compound  functional  remark  result
Ta–Al–Ba–O glass (20.2 at.% Ta, 8.8 at.% Al, 3.6 at.% Ba and 67.4 at.% O)  r²SCAN+rVV10  a learned potential made the glass; this method failed its lab check; its conductivities tend to be low  κ<sub>AF</sub> at 100 K 0.321 W m⁻¹ K⁻¹; κ<sub>AF</sub> at 150 K 0.432 W m⁻¹ K⁻¹; κ<sub>AF</sub> at 200 K 0.513 W m⁻¹ K⁻¹; κ<sub>AF</sub> at 250 K 0.573 W m⁻¹ K⁻¹; κ<sub>AF</sub> at 400 K 0.679 W m⁻¹ K⁻¹; κ<sub>AF</sub> at 500 K 0.715 W m⁻¹ K⁻¹
SiC:H glass (22 at.% Si, 64 at.% C and 14 at.% H, mass density 2.324 g cm⁻³)  r²SCAN+rVV10  a learned potential made the glass; this method failed its lab check; its conductivities tend to be low  κ<sub>AF</sub> at 600 K 1.29 W m⁻¹ K⁻¹
Sn–Ge–In–O glass (19.8 at.% Sn, 9.6 at.% Ge, 4.8 at.% In and 65.9 at.% O)  r²SCAN+rVV10  a learned potential made the glass; this method failed its lab check; its conductivities tend to be low  κ<sub>AF</sub> at 100 K 0.399 W m⁻¹ K⁻¹; κ<sub>AF</sub> at 150 K 0.527 W m⁻¹ K⁻¹; κ<sub>AF</sub> at 200 K 0.614 W m⁻¹ K⁻¹; κ<sub>AF</sub> at 250 K 0.676 W m⁻¹ K⁻¹; κ<sub>AF</sub> at 400 K 0.773 W m⁻¹ K⁻¹; κ<sub>AF</sub> at 500 K 0.803 W m⁻¹ K⁻¹
SiC:H glass (14 at.% Si, 65 at.% C and 21 at.% H, mass density 1.864 g cm⁻³)  r²SCAN+rVV10  a learned potential made the glass; this method failed its lab check; its conductivities tend to be low  κ<sub>AF</sub> at 600 K 1.08 W m⁻¹ K⁻¹
BN:H glass (45 at.% B, 40 at.% N and 15 at.% H, mass density 2.411 g cm⁻³)  r²SCAN+rVV10  a learned potential made the glass; this method failed its lab check; its conductivities tend to be low  κ<sub>AF</sub> at 100 K 0.414 W m⁻¹ K⁻¹; κ<sub>AF</sub> at 150 K 0.729 W m⁻¹ K⁻¹; κ<sub>AF</sub> at 200 K 1.03 W m⁻¹ K⁻¹; κ<sub>AF</sub> at 250 K 1.30 W m⁻¹ K⁻¹; κ<sub>AF</sub> at 400 K 1.86 W m⁻¹ K⁻¹; κ<sub>AF</sub> at 500 K 2.09 W m⁻¹ K⁻¹
amorphous Si54Na30B16 oxide  r²SCAN+rVV10  a learned potential made the glass; this method failed its lab check; its conductivities tend to be low  κ<sub>AF</sub> at 100 K 0.377 W m⁻¹ K⁻¹; κ<sub>AF</sub> at 150 K 0.501 W m⁻¹ K⁻¹; κ<sub>AF</sub> at 200 K 0.585 W m⁻¹ K⁻¹; κ<sub>AF</sub> at 250 K 0.646 W m⁻¹ K⁻¹; κ<sub>AF</sub> at 400 K 0.756 W m⁻¹ K⁻¹; κ<sub>AF</sub> at 500 K 0.798 W m⁻¹ K⁻¹
amorphous Si61Ca20La19 oxide  r²SCAN+rVV10  a learned potential made the glass; this method failed its lab check; its conductivities tend to be low  κ<sub>AF</sub> at 100 K 0.382 W m⁻¹ K⁻¹; κ<sub>AF</sub> at 150 K 0.511 W m⁻¹ K⁻¹; κ<sub>AF</sub> at 200 K 0.597 W m⁻¹ K⁻¹; κ<sub>AF</sub> at 250 K 0.657 W m⁻¹ K⁻¹; κ<sub>AF</sub> at 400 K 0.762 W m⁻¹ K⁻¹; κ<sub>AF</sub> at 500 K 0.799 W m⁻¹ K⁻¹
SiN<sub>0.852</sub> glass (mass density 2.952 g cm⁻³)  r²SCAN+rVV10  a learned potential made the glass; this method failed its lab check; its conductivities tend to be low  κ<sub>AF</sub> at 100 K 0.482 W m⁻¹ K⁻¹; κ<sub>AF</sub> at 150 K 0.756 W m⁻¹ K⁻¹; κ<sub>AF</sub> at 200 K 0.954 W m⁻¹ K⁻¹; κ<sub>AF</sub> at 250 K 1.09 W m⁻¹ K⁻¹; κ<sub>AF</sub> at 400 K 1.32 W m⁻¹ K⁻¹; κ<sub>AF</sub> at 500 K 1.40 W m⁻¹ K⁻¹
Si:H glass (95 at.% Si and 5 at.% H, mass density 2.312 g cm⁻³)  r²SCAN+rVV10  a learned potential made the glass; this method failed its lab check; its conductivities tend to be low  κ<sub>AF</sub> at 600 K 0.809 W m⁻¹ K⁻¹
Ta–Nb–Si–O glass (15.7 at.% Ta, 10.4 at.% Nb, 2.9 at.% Si and 71 at.% O)  r²SCAN+rVV10  a learned potential made the glass; this method failed its lab check; its conductivities tend to be low  κ<sub>AF</sub> at 600 K 0.779 W m⁻¹ K⁻¹
Hf–Si–O–N glass (27.7 at.% Hf, 8.3 at.% Si, 48 at.% O and 16 at.% N)  r²SCAN+rVV10  a learned potential made the glass; this method failed its lab check; its conductivities tend to be low  κ<sub>AF</sub> at 600 K 0.878 W m⁻¹ K⁻¹
Ti–Zr–O glass (20 at.% Ti, 13.3 at.% Zr and 66.7 at.% O)  r²SCAN+rVV10  a learned potential made the glass; this method failed its lab check; its conductivities tend to be low  κ<sub>AF</sub> at 100 K 0.496 W m⁻¹ K⁻¹; κ<sub>AF</sub> at 150 K 0.734 W m⁻¹ K⁻¹; κ<sub>AF</sub> at 200 K 0.908 W m⁻¹ K⁻¹; κ<sub>AF</sub> at 250 K 1.03 W m⁻¹ K⁻¹; κ<sub>AF</sub> at 400 K 1.23 W m⁻¹ K⁻¹; κ<sub>AF</sub> at 500 K 1.29 W m⁻¹ K⁻¹
Sn–Ga–Zn–O glass (19.5 at.% Sn, 14 at.% Ga, 3.3 at.% Zn and 63.2 at.% O)  r²SCAN+rVV10  a learned potential made the glass; this method failed its lab check; its conductivities tend to be low  κ<sub>AF</sub> at 100 K 0.454 W m⁻¹ K⁻¹; κ<sub>AF</sub> at 150 K 0.611 W m⁻¹ K⁻¹; κ<sub>AF</sub> at 200 K 0.721 W m⁻¹ K⁻¹; κ<sub>AF</sub> at 250 K 0.798 W m⁻¹ K⁻¹; κ<sub>AF</sub> at 400 K 0.919 W m⁻¹ K⁻¹; κ<sub>AF</sub> at 500 K 0.957 W m⁻¹ K⁻¹
Si–Ge–O glass (21.3 at.% Si, 12 at.% Ge and 66.7 at.% O)  r²SCAN+rVV10  a learned potential made the glass; this method failed its lab check; its conductivities tend to be low  κ<sub>AF</sub> at 600 K 0.853 W m⁻¹ K⁻¹
Si–Ba–O glass (24 at.% Si, 14.1 at.% Ba and 62 at.% O)  r²SCAN+rVV10  a learned potential made the glass; this method failed its lab check; its conductivities tend to be low  κ<sub>AF</sub> at 600 K 0.608 W m⁻¹ K⁻¹
GeSbSe glass (atomic ratio Ge:Sb:Se = 44:19:37)  r²SCAN+rVV10  a learned potential made the glass; this method failed its lab check; its conductivities tend to be low  κ<sub>AF</sub> at 100 K 0.175 W m⁻¹ K⁻¹; κ<sub>AF</sub> at 150 K 0.186 W m⁻¹ K⁻¹; κ<sub>AF</sub> at 200 K 0.191 W m⁻¹ K⁻¹; κ<sub>AF</sub> at 250 K 0.193 W m⁻¹ K⁻¹; κ<sub>AF</sub> at 400 K 0.196 W m⁻¹ K⁻¹; κ<sub>AF</sub> at 500 K 0.197 W m⁻¹ K⁻¹
Al–P–Na–O glass (23.7 at.% Al, 9.5 at.% P, 5 at.% Na and 61.8 at.% O)  r²SCAN+rVV10  a learned potential made the glass; this method failed its lab check; its conductivities tend to be low  κ<sub>AF</sub> at 600 K 1.14 W m⁻¹ K⁻¹
Zn–Sn–Al–O glass (30.3 at.% Zn, 10.5 at.% Sn, 3.1 at.% Al and 56 at.% O)  r²SCAN+rVV10  a learned potential made the glass; this method failed its lab check; its conductivities tend to be low  κ<sub>AF</sub> at 100 K 0.455 W m⁻¹ K⁻¹; κ<sub>AF</sub> at 150 K 0.596 W m⁻¹ K⁻¹; κ<sub>AF</sub> at 200 K 0.691 W m⁻¹ K⁻¹; κ<sub>AF</sub> at 250 K 0.756 W m⁻¹ K⁻¹; κ<sub>AF</sub> at 400 K 0.854 W m⁻¹ K⁻¹; κ<sub>AF</sub> at 500 K 0.883 W m⁻¹ K⁻¹
La–Hf–O–N glass (23.8 at.% La, 14.6 at.% Hf, 55.5 at.% O and 6.2 at.% N)  r²SCAN+rVV10  a learned potential made the glass; this method failed its lab check; its conductivities tend to be low  κ<sub>AF</sub> at 600 K 0.837 W m⁻¹ K⁻¹
amorphous Al58Si35Ba7 oxide  r²SCAN+rVV10  a learned potential made the glass; this method failed its lab check; its conductivities tend to be low  κ<sub>AF</sub> at 600 K 1.17 W m⁻¹ K⁻¹
Si–Ti–Al–O glass (21.7 at.% Si, 8.5 at.% Ti, 3.7 at.% Al and 66 at.% O)  r²SCAN+rVV10  a learned potential made the glass; this method failed its lab check; its conductivities tend to be low  κ<sub>AF</sub> at 600 K 1.06 W m⁻¹ K⁻¹
Si–Al–O–N glass (35.2 at.% Si, 1.9 at.% Al, 42.1 at.% O and 20.8 at.% N)  r²SCAN+rVV10  a learned potential made the glass; this method failed its lab check; its conductivities tend to be low  κ<sub>AF</sub> at 100 K 0.434 W m⁻¹ K⁻¹; κ<sub>AF</sub> at 150 K 0.654 W m⁻¹ K⁻¹; κ<sub>AF</sub> at 200 K 0.815 W m⁻¹ K⁻¹; κ<sub>AF</sub> at 250 K 0.935 W m⁻¹ K⁻¹; κ<sub>AF</sub> at 400 K 1.15 W m⁻¹ K⁻¹; κ<sub>AF</sub> at 500 K 1.23 W m⁻¹ K⁻¹
Si–Al–O–N glass (29.8 at.% Si, 9.9 at.% Al, 32 at.% O and 28.3 at.% N)  r²SCAN+rVV10  a learned potential made the glass; this method failed its lab check; its conductivities tend to be low  κ<sub>AF</sub> at 100 K 0.480 W m⁻¹ K⁻¹; κ<sub>AF</sub> at 150 K 0.749 W m⁻¹ K⁻¹; κ<sub>AF</sub> at 200 K 0.951 W m⁻¹ K⁻¹; κ<sub>AF</sub> at 250 K 1.10 W m⁻¹ K⁻¹; κ<sub>AF</sub> at 400 K 1.37 W m⁻¹ K⁻¹; κ<sub>AF</sub> at 500 K 1.46 W m⁻¹ K⁻¹
Nb–Zr–Te–O glass (17.6 at.% Nb, 5.5 at.% Zr, 7.3 at.% Te and 69.6 at.% O)  r²SCAN+rVV10  a learned potential made the glass; this method failed its lab check; its conductivities tend to be low  κ<sub>AF</sub> at 100 K 0.380 W m⁻¹ K⁻¹; κ<sub>AF</sub> at 150 K 0.518 W m⁻¹ K⁻¹; κ<sub>AF</sub> at 200 K 0.615 W m⁻¹ K⁻¹; κ<sub>AF</sub> at 250 K 0.685 W m⁻¹ K⁻¹; κ<sub>AF</sub> at 400 K 0.802 W m⁻¹ K⁻¹; κ<sub>AF</sub> at 500 K 0.839 W m⁻¹ K⁻¹